triclinic LiMg7V15PO32 (P1, triclinic)
functional: r²SCAN+U
shear modulus: 70 GPa
Young's modulus: 186 GPa

rhombohedral CuAuO2 (R-3m, rhombohedral)
functional: DFT (r2SCAN)
shear modulus: 52 GPa
Young's modulus: 141 GPa